DFT results

Sc3RhIn3Sn2 in P-62m, (10-10) surface, 6.3 Å film by HISS -> theoretical Eg 0.00 eV
Zn₂HfO₄ in C2/m by HSE06 -> heat of formation -2.44 eV/atom
Na₃InP₂O₈ in C2/m, substitutional Si on the P site, on 1 of 8 sublattice sites by evGW0@r2SCAN (remark: doubtful) -> theoretical largest gap near EF 3.317 eV
Chevrel-phase Mo₆BiSe₈, substitutional S on the Se site (4-fold site), on 1 of 16 sublattice sites by r2SCAN (remark: doubtful: the cells may differ in a second way, such as a distortion that only some of them made, so their differences needn't come from the stated change) -> ΔE_sub -0.33 eV
RbAlS2 in C2/c by r2SCAN -> orientationally averaged effective hole mass (harmonic average) 1.677 m0, median optical transition energy E_med 7.829 eV
Tl₂RuCl₂Br₄ in C2/m, (110) facet, 17.0 Å thick layer by PBEsol -> DOS near EF (about ±0.2 eV) 0.572 states/eV per atom, spin polarization near the Fermi level -90.22 %, maximum site-projected spin moment 1.195 μB
PdPtSb₂ in P3̄m1, (101̄0) facet, 7.1 Å thick layer by r2SCAN -> average nearest-neighbor distance ⟨dNN⟩ 2.683 Å, vertical distance between the film's topmost and bottommost nuclei 5.699 Å, shortest interatomic contact 2.675 Å
Sn₄Ge₄SeSTe₆ in P1̄ by HSE06 -> ρ_calc 6.106 g/cc, average nearest-neighbor distance ⟨dNN⟩ 2.879 Å, lattice constant a 7.422 Å, b-axis length 8.526 Å, unit cell dimension c 8.601 Å, mean interatomic distance between selenium and its 6 nearest neighbouring atoms 2.988 Å